Computed values

formula  system  functional  W-O WBO (bond to leaving group)  WBI of the newly formed W–F bond
first intermediate on the HF₂⁻ route, with NH₄⁺, for aqueous cleavage of the W–O bond of WO₂(OH)–OWO₂OH (cluster model of WO₃)  3 further explicit waters, etchant at 1 mol/L, its parts already together, a path on which the metal first binds the new group; at this point: with the bond whole and a new group other than water on the metal  ωB97M-V/SMD//B3LYP-D4  0.86  0.57